Computed values

When the (10-1) surface of Rb4CuSi2O7 (P-1) (ending in Rb over Rb and 2 O, from the bulk band edges) is calculated with r²SCAN, the ionization energy is 3.1 eV.